First-principles data

Task: estimate the DFT-r2SCAN result for Au2AgCuIn2 (C2).
Answer: bulk modulus 99 GPa

Task: estimate the DFT-PBEsol result for MgZnCd2Te3Se (Cm).
Answer: bulk modulus 44 GPa

Q: What does DFT-r2SCAN give for Pt2CuB (P-3m1)?
A: The bulk modulus is 194 GPa.

Task: estimate the DFT-PBEsol result for Ba2LaLuPd4P4 (C2/m).
Answer: bulk modulus 94 GPa